{"formula": "V2Co2SiGe", "sg": "P-4m2", "xc": "DFT (PBEsol)", "ρ [g/cc]": 6.745, "⟨dNN⟩ [angstrom]": 2.334, "Si–neighbour distance averaged over the 4 closest atoms [angstrom]": 2.322, "Ge–neighbour distance averaged over the 4 closest atoms [angstrom]": 2.358}